Computed values

L10 iron platinum, +0.8% (001) biaxial strain; SevenNet-0 (machine-learned potential); lowest zone-center optical phonon frequency (negative if imaginary): 100.2 cm^-1
Se5S (space group P1), ε_[001] = -2%, uniaxial; rev-vdW-DF2; electron band mass: 0.15 m_e
Sc2GaAlO6 (space group R3); DFT-PBEsol; lowest zone-center optical phonon frequency (negative if imaginary): 196.2 cm^-1; ε_∞ (isotropic average): 4.414
EuPtGa (space group Pnma); PBE+U; unit-cell parameter a: 7.352 Å; b-axis lattice constant: 4.533 Å; c-axis length: 7.863 Å